Simulation summary

Calculations on orthorhombic PdSe2 (space group Pbca, #61) with HSE06 yield a computed monolayer band gap of 2.27 eV.
With RPA+ on HSE06's orbitals, we obtain for migration of the Au interstitial in GeSi (ordered zinc-blende, charge state -1) (remark: HSE06's gap at that k-point is only 0.31 eV in one structure, and the RPA is unsure at small gaps; The program warned of gap_may_close) a migration energy barrier for 3D percolation of 0.72 eV.
With HSE06, we obtain for Zr on Y's site in Sr6YAl(BO3)6 (space group R-3) an E(2−/3−) - E_VBM of 6.31 eV and an E_CBM - E(2−/3−) of 0.51 eV.
Calculations on the (11-20) surface of rhombohedral Cr2O8PbRb2 (space group R-3m, #166) (outermost layer 2 O, subsurface Rb2PbCr2O4, from the bulk band edges) with HSE06 yield a conduction band minimum below the vacuum level of 4.04 eV.
Calculations on monoclinic Ba5Bi5In2 (space group C2/m, #12) with r²SCAN+rVV10 yield an atomic volume of 39.0 Å^3/atom.
With r²SCAN, we obtain for N on O's site next to a vacancy of O in rutile GeO2 (space group P42/mnm) (remark: N_O–v_O(+4) may not be converged) an association energy ((N_O–V_O)^4+ from N_O^2+ + V_O^2+, isolated defects minus complex) of 0.10 eV.
Calculations on H_i in tetragonal perovskite O3PbTi (growth conditions giving the lowest defect formation energy) with r²SCAN with HSE06 band edges yield a defect formation energy E^f for a mid-gap Fermi level of 0.99 eV.
With HSE06, we obtain for Y_Cd in monoclinic AgCdInSe3 (space group Cm, #8) an E(+/0) - E_VBM of 0.73 eV and a donor ionization energy (+/0) of 0.01 eV.
With r²SCAN with HSE06 band edges, we obtain for F_S in tetragonal S3Sr (space group P-42_1m, #113) (site multiplicity 4, Wyckoff letter e, coordinates 0.18 0.68 0.47) a zero-phonon line for electron capture in charge state 0 of 1.67 eV, a Franck–Condon shift for electron capture at charge 0 of 0.69 eV, an emission peak energy for radiative electron capture in charge state 0 of 0.97 eV and a FWHM at 300 K of the luminescence from electron capture by a centre of charge 0 of 0.47 eV.
With r²SCAN, we obtain for V_Mg^0 in monoclinic F10MgZr2 (space group C2/c, #15) (Mg-rich limit) a Δμ_tot of 0.0 Bohr magnetons.
Calculations on the (0 0 1) surface of tetragonal BaO2 (space group I4/mmm, #139) (outermost layer O, subsurface Ba) with r²SCAN yield a scalar surface stress ½ Tr f (positive if tensile) of 1.1 N/m.
Calculations on V_Hf in monoclinic Hf2S6Ti (space group C2/m, #12) with HSE06 yield an E(0/2−) - E_VBM of 0.96 eV, an E_CBM - E(0/2−) of 0.35 eV, an E(2−/4−) - E_VBM of 1.31 eV and an E_CBM - E(2−/4−) of 0.00 eV.
With r²SCAN, we obtain for the (01-12) surface of 15R-ZnS (space group R3m) (ending in half a plane of Zn over S, Zn, S and Zn and, on the other side, ending in half a plane of Zn over S, Zn and S) an averaged surface energy E_surf of 0.68 J/m^2, an offset of occupied surface levels above the VB edge of 1.08 eV and a tensile surface stress averaged over both faces and all in-plane directions of 0.0 N/m.
With r²SCAN, we obtain for the (2 1 1) surface of cubic ZnZr3 (space group Pm-3n, #223) (outermost layer Zr, subsurface ZrZn) an electron work function of 3.63 eV.
Calculations on orthorhombic BrNpSe (space group Pmmn, #59) with r²SCAN+rVV10 yield a monolayer thickness excluding van der Waals radii of 6.39 Å, a layer-to-layer distance in the crystal of 7.82 Å and a shortest distance between atoms in adjacent layers of 3.87 Å.
With r²SCAN, we obtain for a random alloy of CuAl0.75B0.25Se2 (space group I-42d) an atomic volume of 20.4 Å^3/atom.